Computed values

PBEsol gives SnZn₂AuNa in No. 107 (at the lattice parameters of SrAuZn₂Sn) (remark: without LO-TO splitting) a highest optical phonon frequency at Γ of 157 cm^-1.